the reactant complex of the gas-phase oxygen transfer WO3 + CO → WO2 + CO2 (singlet) was studied in ωB97X-D3(BJ), where its W–O distance (bond broken in the reaction) equals 1.73 Å, its Mayer bond order for the tungsten–oxygen bond that undergoes cleavage in the reaction equals 1.98, its r_C–O (bond formed during the reaction) equals 3.14 Å and its C–O Mayer BO (bond made in the reaction) equals 0.02.